Computed values

r2SCAN ΔSCF on r2SCAN+rVV10 geometries run on amorphous HfO2 with 6.7 OH per nm², N atom (bonded to 2 C and Si) of intact adsorbed SiH3(NiPr2), coverage 0.84 per nm² (remark: not checked against measurements; one small patch, and a learned potential made the glass) finished: N 1s core-level shift with respect to gaseous SiH3(NiPr2) (its N bound to 2 C and Si) = -0.66 eV, initial-state part of the N 1s shift (relative to N bonded to 2 C and Si in gaseous SiH3(NiPr2)) = 0.41 eV, final-state (screening) part of the N 1s shift (relative to N bonded to 2 C and Si in gaseous SiH3(NiPr2)) = -1.07 eV